Simulation summary

Compound & Space group & Method & Frequency of the strongest IR mode [1/cm] & Maximum IR mode intensity [km/mol] & Total infrared intensity [km/mol] & Maximum polar-mode LO frequency ω$_{LO}$ [1/cm] \\
\hline
monoclinic BaCo$_3$O$_6$ & C2/m & r2SCAN+U and PBEsol+U & 589 & 2044 & 5230 & 677 \\
monoclinic CrSbF$_{10}$ & P2$_1$/c & r2SCAN+U+rVV10 and HSE06 & 533 & 352 & 2814 & 862 \\
Ba3GaS4Cl & Pnma & r2SCAN+rVV10 and r2SCAN & 384 & 437 & 2792 & 414 \\
monoclinic KNa$_3$WO$_5$ & C2/m & DFT-r2SCAN & 581 & 980 & 4491 & 858 \\
rhombohedral CaV(CO$_3$)$_2$ & R-3 & r2SCAN+U and HSE06 & 1412 & 6214 & 7817 & 1571 \\
triclinic ZnS$_2$O$_7$ & P-1 & DFT-r2SCAN & 1249 & 1416 & 5863 & 1361 \\
monoclinic C$_5$H$_4$MgN$_2$O$_5$ & P2$_1$ & r2SCAN+rVV10 and r2SCAN & 3283 & 1655 & 11299 & 3543 \\
tetragonal AgCu$_2$TaSe$_4$ & P-42m & r2SCAN+rVV10 and r2SCAN & 271 & 129 & 197 & 276 \\
pyrochlore Gd$_2$Sn$_2$O$_7$ & - & DFT-PBEsol & 333 & 4207 & 8521 & 659 \\
monoclinic CaNb$_2$F$_{12}$ & C2 & r2SCAN+rVV10 and r2SCAN & 560 & 1154 & 4992 & 755 \\
monoclinic Ca$_2$MgMnSe$_4$ & P2/m & r2SCAN and PBEsol+U & 177 & 726 & 2790 & 285 \\
AgCrSnS3 & Cmcm & r2SCAN and PBEsol+U & 271 & 568 & 2037 & 357 \\
trigonal BaCaAg$_2$As$_2$ & P-3m1 & r2SCAN+rVV10 and r2SCAN & 173 & 671 & 1543 & 216 \\
FeTi4(PO4)6 & P-1 & r2SCAN+U and HSE06 & 947 & 6296 & 53249 & 1291 \\
tetragonal Pd(BF$_4$)F & P4/n & r2SCAN and HSE06 & 1016 & 1947 & 3184 & 1140 \\
SrCuF6 & P-1 & r2SCAN and HSE06 & 460 & 383 & 1441 & 656 \\